Simulation summary

[GGA-PBEsol] ordered Zr0.5Ti0.5Cu (Cm): formation enthalpy = -0.08 eV/atom
[GGA-PBEsol] TiTaSi2 (P-6m2), (11-20) surface, 7.3 Å film: γ_surf = 2.15 J m-2
[PBE0@PBE] ordered Ga0.5Al0.5Sb (11-20) surface (P3m1), 8.8 Å film: calculated bandgap energy = 2.08 eV
[GGA-PBEsol] InGaAlAs3 (Pm): volume = 24.5 Å3/atom
[DFT-LDA] Mo2Te3S (Cm), sheet, 2 layers (remark: doubtful): electron affinity = 4.80 eV
[GGA-PBE] TiCl3, Pb substitutional on Ti (PbTi) in a sheet, 25% Pb: vertical distance between the top and bottom atoms = 2.993 Å, ⟨d⟩ from the doped site to its 6 NNs = 2.882 Å, change in the in-plane area per atom = 15.89 %
[DFT-LDA] Sc2Ge2Se5 (P-3m1): formation enthalpy = -1.03 eV/atom
[GGA-PBEsol] ordered Hf0.5Zr0.5H2 (010) surface (C2/m), 7.0 Å film: γ_surf = 2.14 J m-2
[PET-OMAD-S+D3(BJ) (machine-learned potential)] ordered Sc0.5Al0.5N (P4/mmm): volume = 9.7 Å3/atom
[PET-MAD-S 1.6 (machine-learned potential)] Hf3C2N (I4/mmm): elastic stiffness coefficient c44 = 147.1 GPa, isotropic Poisson ratio (VRH) = 0.194, longitudinal sound speed in the polycrystalline material = 5.889 km s⁻¹, transverse sound velocity vt of the polycrystalline aggregate = 3.630 km s⁻¹, Debye temperature ΘD from the average sound velocity = 518.0 K
[optB88-vdW] B20-type RhGe (remark: doubtful): density of states N(E) averaged over approximately EF ± 0.4 eV = 0.320 states/eV per atom
[DFT-LDA] ScGa2N3 (P3m1), neutral Ga-site vacancy (VGa) (site 2 of 4), 48-atom cell (remark: doubtful: the moment doesn't fit the electron count, so bands are partly filled on this k-mesh): total magnetic moment per cell = 1.875 Bohr magnetons, largest local magnetic moment (spin contribution) = 0.423 Bohr magnetons
[r2SCAN+D3(BJ)] InGaAlP3 (010) surface (Cm), 7.9 Å film: electron affinity = 4.02 eV
[GGA-PBE] HfSnS4 (110) surface (Imma), 10.4 Å film: ionization potential (IP) = 6.22 eV
[GGA-PBEsol] ordered Ta0.5Nb0.5Co3 (P-6m2), neutral interstitial H atom (H_{i}), 24-atom cell: density of states N(E) averaged over approximately EF ± 0.4 eV = 0.994 states/eV per atom
[GGA-PBE] NbMo2 (P-3m1): volume = 16.4 Å3/atom
[r2SCAN+rVV10] rhombohedral Sb2Se3, two-dimensional structure, 2 layers: electron affinity = 4.86 eV; vs experimental value: Sb2Se3 (Pnma): electron affinity 4.15 eV
[PW91] In6Al (100) surface (C2/m), 5.8 Å film: density of states N(E) averaged over approximately EF ± 0.2 eV = 0.527 states/eV per atom
[GGA-PBEsol] MnPt2Ni9 (P2/m), Co substituting for Pt, 1 in 4: a-axis length = 5.023 Å, cell parameter along the b axis = 3.550 Å, c-axis lattice parameter = 7.945 Å, ⟨d⟩ from the doped site to its 12 NNs = 2.477 Å, ΔV/V (per-atom volumes) = -1.677 %
[revPBE] In2GaSe4, sheet: density of states N(E) averaged over approximately EF ± 0.4 eV = 0.362 states/eV per atom
[PBEsol+D3] Bi5SbSeTe5 (P3m1), neutral Sb interstitial, 36-atom cell, from the pure elements (remark: doubtful: it includes the strain energy of another functional's geometry): E_f = 2.20 eV
[HSE06@PBE] GaAlAsSb (010) surface (Cm), 4.2 Å film: calculated min. direct gap = 2.251 eV
[r2SCAN meta-GGA] Ta2Mo2CN (100) surface (I-4m2), 6.5 Å film: density of states N(E) averaged over approximately EF ± 0.2 eV = 0.686 states/eV per atom
[GGA-PBEsol] Pt2GeSi (Pmn21), (100) surface, 7.3 Å film: γ_surf = 1.54 J m-2